Formula; Functional; Remark; Result
cubic GeTe (111) covered by rhombohedral Al2O3 (0001); r2SCAN+rVV10; -; "interfacial work of separation 0.568 J/m^2; closest atomic contact across the interface 2.05 Å; potential step due to the interface dipole -0.0368 eV"
wurtzite-derived Mg2PN3 (100) covered by cubic Ca (110); r2SCAN+rVV10; this method failed a lab check: work of separation; interfacial work of separation 1.14 J/m^2
Bi (0001) coating on LaScO3 (001) (orthorhombic perovskite type); r2SCAN+rVV10 with HSE06 band edges; -; electron barrier height 3.07 eV
P63/mmc Ti(0001) on C2221 Y3TaO7(110), fit 2; r2SCAN+rVV10 with HSE06 band edges; this method failed a lab check: a barrier's change between two metals on one substrate; "electron barrier height 0.314 eV; hole barrier height 4.75 eV"
orthorhombic CaZrO3 (010) covered by orthorhombic Ir3Si4 (100); r2SCAN+rVV10; this method failed a lab check: work of separation; interfacial work of separation 1.85 J/m^2
cubic PbS (111)/rhombohedral UO2F2 (0001) interface; r2SCAN+rVV10 with HSE06 band edges; -; "VBM of PbS relative to UO2F2 3.54 eV; CBM of PbS relative to UO2F2 -0.330 eV"
hexagonal CaIn2P2 (0001) covered by inverse perovskite Ti3AlN (100), lattice match 2; r2SCAN+rVV10; -; "closest atomic contact across the interface 2.69 Å; potential step due to the interface dipole -0.488 eV"
cubic YMg (100) covered by orthorhombic TiGe2 (111); r2SCAN+rVV10; -; "interfacial work of separation 3.12 J/m^2; closest atomic contact across the interface 2.70 Å; Φ(TiGe2) − Φ(YMg) 1.41 eV"
Ti3Pt/amorphous ZrO2 gate stack; r2SCAN; a learned potential made the glass; "vacuum WF of the gate electrode with the dielectric removed 3.60 eV; work per unit area to separate the interface without relaxation 3.93 J/m^2"
cubic LaPd3 (110) covered by fcc Co (110); r2SCAN+rVV10; -; "interfacial work of separation 3.49 J/m^2; closest atomic contact across the interface 2.45 Å; Φ(Co) − Φ(LaPd3) 0.447 eV"
InAsSb (6.25% Sb)–InAlAs (81.25% In) heterointerface, coherently strained to (001)-oriented AlSb; HSE06 + spin-orbit coupling; -; "CBM of In0.8125Al0.1875As relative to InAs0.9375Sb0.0625 0.226 eV; VBM of InAs0.9375Sb0.0625 relative to In0.8125Al0.1875As 0.0804 eV; calculated energy gap of InAs0.9375Sb0.0625 0.137 eV; calculated energy gap of In0.8125Al0.1875As 0.443 eV"
hexagonal CdSe (10-10) covered by tetragonal AuI (001); r2SCAN+rVV10; -; "interfacial work of separation 0.237 J/m^2; closest atomic contact across the interface 3.68 Å; potential step due to the interface dipole -0.304 eV"
hexagonal MoTe2 (0001) covered by cubic CdTe (111)B; r2SCAN+rVV10; -; "interfacial work of separation 0.348 J/m^2; closest atomic contact across the interface 2.85 Å; potential step due to the interface dipole 0.464 eV"
K0.5Ag0.5NbO3–SrSn0.25Ti0.75O3 heterointerface, coherently strained to (001)-oriented KTa0.5Sb0.5O3; a dielectric-dependent hybrid + spin-orbit coupling; this method failed a lab check: barrier for electrons; CBM of SrSn0.25Ti0.75O3 relative to K0.5Ag0.5NbO3 0.644 eV
cubic KMgF3 (100) covered by monoclinic CuAl (001); r2SCAN+rVV10; -; "closest atomic contact across the interface 2.17 Å; potential step due to the interface dipole 1.20 eV"
cubic Xe (100) covered by tetragonal BAsO4 (100); r2SCAN+rVV10; -; "interfacial work of separation 0.121 J/m^2; closest atomic contact across the interface 3.46 Å; potential step due to the interface dipole 0.0438 eV"
cubic Cu3NbSe4 (110) covered by cubic SrTiO3 (110), lattice match 2; r2SCAN+rVV10; -; "interfacial work of separation 0.819 J/m^2; closest atomic contact across the interface 1.91 Å; potential step due to the interface dipole -0.332 eV"
F-43m YNiSb(100) on Fm-3m CsH(100); r2SCAN+rVV10 with HSE06 band edges; -; "VBM of YNiSb relative to CsH 3.19 eV; CBM of YNiSb relative to CsH 0.370 eV"
Fm-3m Pt(111) on F-43m BeSe(110), fit 2; r2SCAN+rVV10 with HSE06 band edges; this method failed a lab check: a barrier's change between two metals on one substrate; "electron barrier height 1.73 eV; hole barrier height 1.61 eV"
tetragonal Sr3Ti2O7 (001) covered by cubic CaS (100); r2SCAN+rVV10; -; "interfacial work of separation 1.41 J/m^2; closest atomic contact across the interface 2.45 Å; potential step due to the interface dipole 2.05 eV"
hexagonal MoSe2 (0001) covered by hexagonal MgTe (10-10), lattice match 2; r2SCAN+rVV10; -; "interfacial work of separation 0.205 J/m^2; closest atomic contact across the interface 3.29 Å; potential step due to the interface dipole 0.412 eV"
orthorhombic ScAlN2 (010) [wurtzite (10-10)]/cubic CaTe (100) interface; r2SCAN+rVV10 with HSE06 band edges; -; "VBM of ScAlN2 relative to CaTe -1.09 eV; CBM of ScAlN2 relative to CaTe 1.09 eV"
R-3m Sb(0001) on R-3m Sb2Te2Se(0001); r2SCAN+rVV10; this method failed a lab check: work of separation; interfacial work of separation 0.373 J/m^2
I4/mcm Ta2Si(101) on Immm Li2PdO2(011); r2SCAN+rVV10; this method failed a lab check: work of separation; interfacial work of separation 3.12 J/m^2
cubic HfRu (100) covered by NaCl-type PaN (100); r2SCAN+rVV10; -; "interfacial work of separation 4.11 J/m^2; closest atomic contact across the interface 2.22 Å; Φ(PaN) − Φ(HfRu) -1.37 eV"
R-3m RbPrSe2(0001) on F-43m InP(111)B; r2SCAN+rVV10 with HSE06 band edges; 4f levels left out; "VBM of RbPrSe2 relative to InP -0.376 eV; CBM of RbPrSe2 relative to InP 0.757 eV"
cubic TiN (100) covered by hexagonal Zr (10-11); r2SCAN+rVV10; -; "interfacial work of separation 3.43 J/m^2; closest atomic contact across the interface 2.20 Å; Φ(Zr) − Φ(TiN) 1.27 eV"
full-Heusler Co2FeAl (111) covered by cubic LaPb3 (111); r2SCAN+rVV10; -; "interfacial work of separation 2.34 J/m^2; closest atomic contact across the interface 2.58 Å; Φ(LaPb3) − Φ(Co2FeAl) -0.351 eV"
Fm-3m TiN(100) on Cmc21 K2Se3(010); r2SCAN+rVV10; this method failed a lab check: work of separation; interfacial work of separation 0.947 J/m^2
Ir3Ta/amorphous Al2O3 gate stack; r2SCAN; a learned potential made the glass; "vacuum WF of the gate electrode with the dielectric removed 4.67 eV; work per unit area to separate the interface without relaxation 2.21 J/m^2"
wurtz-stannite AgCd2GaS4 (100) covered by face-centered cubic Pt (111); r2SCAN+rVV10; this method failed a lab check: work of separation; interfacial work of separation 1.44 J/m^2
double perovskite Ba2InTaO6; r2SCAN; -; "modulus of rigidity 89 GPa; Young's modulus (Y) 226 GPa"